Calculated properties

Compound, Space group, Case, Theory, Mean distance to the nearest neighbour [Å], Mean distance from the Ru site to its 8 nearest neighbours [Å]
RuHf, "Pm-3m, #221", using the HfCo cell parameters, GGA-PBEsol, 2.689, 2.689